## Si–O bond-breaking reaction in aqueous HF2⁻ etching of SiGe oxide, modeled by the SiF3-OGe(OH)3 cluster, 3 further explicit waters, etchant at 1 mol/L, associative path
r2SCAN-D4/SMD//B3LYP-D4 results
remark: this method missed its lab check; no saddle was found, so a constrained structure stands in for it
free energy of the Si–F bond-forming transition state TS1 relative to the isolated reactants at 25 °C: 5.6 kJ mol⁻¹

## anatase-phase TiO2 with 2 Al substituted for Ti and 1 O atom removed in a cell of 16 formula units, lowest arrangement found, stress-free, space group P2/m
r2SCAN+rVV10 results
remark: not checked against measurements
shortest cell length: 3.720 Å
second-longest lattice constant: 3.811 Å
largest lattice constant: 9.612 Å
unit-cell volume per formula unit (V/Z): 34.07 Å3
largest atomic shift from an ideal position: 1.21 Å